[r2SCAN with half a core hole] amorphous InGaZnO_x (In/Ga/Zn molar ratio 5/1/6), O atom (neighbours Zn at 1.98 Å (which has 4 O), In at 2.07 Å (4 O), Zn at 2.09 Å (4 O), Zn at 2.13 Å (4 O); 2.54 Å from the defect) at an O vacancy (charge +2; the missing O was bonded to 2 In and 2 Zn; nearest metals In at 2.5 Å, Zn at 2.6 Å, Zn at 2.6 Å, Zn at 2.6 Å and In at 2.7 Å), 1 eV line broadening, absolute energy scale set by the measured peak of ZnO (remark: not checked against measurements; a learned potential made the glass): oxygen K-edge photoabsorption cross section at peak 1 of 3 = 1.08 Mb, absolute height of the 2nd of 3 peaks in the oxygen K-edge absorption spectrum = 0.77 Mb, maximum cross-section of the 3rd of 3 peaks in the O K-edge absorption spectrum = 0.63 Mb
[r2SCAN+rVV10] suspended 6-cation-layer-thick TiO2 membrane cut parallel to the (001) plane of anatase (I41/amd), 2×2 in-plane cell, uptake of 3 HCl per face per 57 Å² (remark: not checked against measurements; sensitive to the arrangement of H; the k-mesh can miss a band edge): ionisation energy I measured to the upper of the slab's two vacuum levels = 7.81 eV, IP (surface with the lower vacuum level) = 7.77 eV, χ (face with higher E_vac) = 5.87 eV, electron affinity Eea of the termination with the lower vacuum energy = 5.84 eV, theoretical band gap (counting any surface states) = 1.94 eV